Calculated properties

AgAsS3 in Pnma
functional: r²SCAN+rVV10
mean Ag Bader volume: 23.5 Å^3
mean As Bader volume: 23.1 Å^3
mean S Bader volume: 25.0 Å^3

NaZrS2 in R-3m
functional: r²SCAN
interband imaginary permittivity ε″ at 0.5 eV: 0.01
interband imaginary permittivity ε″ at 0.75 eV: 0.13
interband imaginary permittivity ε″ at 1 eV: 0.30
interband imaginary permittivity ε″ at 1.25 eV: 0.30
interband imaginary permittivity ε″ at 1.5 eV: 0.26
interband imaginary permittivity ε″ at 2 eV: 0.18

LaMnZn11 in C2/m
functional: r²SCAN
maximum ρλ over the transport axes: 32.8 ×10⁻¹⁶ Ω m²

C20H28CoNa2O26 in P-1
functional: r²SCAN+U+rVV10
EFG tensor eigenvalue V_zz for Na: 0.97 ×10²¹ V/m²
EFG asymmetry (Na): 0.35
absolute value of the nuclear quadrupole coupling constant of sodium: 2.44 MHz
highest nuclear quadrupole resonance frequency of sodium: 1.24 MHz
EFG tensor eigenvalue V_zz for Co: 9.97 ×10²¹ V/m²
EFG asymmetry (Co): 0.39

Ti3Fe5P4 in Pm
functional: r²SCAN
electronic density of states at the Fermi level N(E_F): 0.42 per eV per atom

Lu4Zr3O12 in P1
functional: r²SCAN
single-crystal elastic constant C44: 88.5 GPa
single-crystal elastic constant C55: 98.8 GPa
single-crystal elastic constant C66: 92.8 GPa
single-crystal elastic constant C14: -11.9 GPa
single-crystal elastic constant C15: 5.1 GPa
single-crystal elastic constant C16: -3.9 GPa

GaMoF6 in R-3
functional: r²SCAN+U
valence band edge splitting ΔE_v between spin channels: 2.98 eV
energy of the other spin channel's band edge above the conduction band minimum: 0.30 eV

Pd3PtB2 in Pm
functional: r²SCAN
intraband plasma frequency: 5.62 eV
v_F,rms: 7.64 ×10⁵ m/s
resistivity–mean free path product (ρλ): 12.6 ×10⁻¹⁶ Ω m²
lowest plasma frequency ω_p: 4.14 eV
maximum plasma frequency: 6.67 eV
product of bulk resistivity and mean free path (ρ_0λ) along the optimal axis: 8.30 ×10⁻¹⁶ Ω m²

La2MgPt3Zn4 in P-4m2
functional: r²SCAN
spectral position of the reflectivity minimum: 440 nm
R at the reflectance dip: 41 %

GdZnAsO in P4/nmm
functional: r²SCAN
in-plane electron effective mass m*_ab: 0.24 m0
m_e*[001]: 1.3 m0

BiAlTeO6 in P312
functional: r²SCAN
bulk modulus K: 156 GPa

LaCuAs2 in Fmm2
functional: r²SCAN
mean La Bader volume: 21.4 Å^3
mean Cu Bader volume: 13.3 Å^3
mean As Bader volume: 24.6 Å^3

KAg2AsSe3S in Cm
functional: r²SCAN+rVV10
energy spacing of the two uppermost valence bands: 0.70 eV

La6P2Te3S in C2/m
functional: r²SCAN+rVV10
shear elastic modulus: 38.4 GPa
Young's modulus (Y): 97.3 GPa
Poisson ratio (ν): 0.27
density: 6.02 g/cc
bulk modulus under hydrostatic loading: 69.4 GPa
universal anisotropy index (5G_V/G_R + K_V/K_R − 6): 1.7

PaIBr3 in C2/m
functional: r²SCAN+rVV10
occupation n_6d per Pa atom: 2.3
occupation n_5f per Pa atom: 1.8
occupied Pa 5f band center relative to the valence band maximum: -1.10 eV
occupation n_5p per I atom: 5.0
occupied I 5p band center relative to the valence band maximum: -3.01 eV
occupation n_4p per Br atom: 5.2

Ce3MnBi5 in P6_3/mcm
functional: r²SCAN+rVV10
mean Ce Bader volume: 23.0 Å^3
mean Mn Bader volume: 15.0 Å^3
mean Bi Bader volume: 34.8 Å^3

CaPd4Si3 in P4/mmm
functional: r²SCAN
single-crystal elastic constant C11: 188 GPa
single-crystal elastic constant C12: 99.4 GPa
single-crystal elastic constant C13: 102 GPa
single-crystal elastic constant C33: 230 GPa
single-crystal elastic constant C44: 55.4 GPa
single-crystal elastic constant C66: 18.5 GPa

CuInF6 in C2/m
functional: r²SCAN+rVV10
hole eff. mass (b direction): 4.8 m0
m_h at 9° to [100]: 23 m0

Cs7Fe2O8 in P2_1/c
functional: r²SCAN+U
ratio of bulk modulus to shear modulus: 2.39
longitudinal speed of sound: 2.91 km s⁻¹
shear sound velocity: 1.51 km s⁻¹
average sound velocity: 1.69 km s⁻¹
Debye temperature θ_D: 176 K
minimum phonon thermal conductivity: 0.40 W m-1 K-1

Cu2In in Fd-3m
functional: r²SCAN
volume per atom: 14.6 Å³ per atom

CsRbHfSe3 in C2/c
functional: r²SCAN+rVV10
electron density-of-states effective mass: 2.8 m0
N_c at 300 K: 1.1e+20 cm⁻³
spacing of the two lowest CBs: 0.25 eV
hole effective mass: 1.4 m0
m*_DOS,h: 2.2 m0
VB effective density of states at 300 K: 8.3e+19 cm⁻³

ZrAgZnSn in Pmmm
functional: r²SCAN
occupation n_4d per Zr atom: 3.5
occupied Zr 4d band center relative to the Fermi level: -2.08 eV
occupation n_4d per Ag atom: 9.8
occupied Ag 4d band center relative to the Fermi level: -5.20 eV
occupation n_3d per Zn atom: 10
occupied Zn 3d band center relative to the Fermi level: -7.47 eV

CsTaS3 in P6_3mc
functional: r²SCAN+rVV10 shifted to the HSE06 gap
refractive index n (λ → ∞): 2.53
high-frequency dielectric constant: 6.42
index of refraction n for 589 nm light: 2.73
static electronic birefringence: 0.215
Δn at 589 nm: 0.769
E_onset (direct absorption, α = 1/μm): 1.66 eV

CaZn10Ga2 in Fmmm
functional: r²SCAN
mean Ca Bader volume: 13.9 Å^3
mean Zn Bader volume: 15.7 Å^3
mean Ga Bader volume: 17.1 Å^3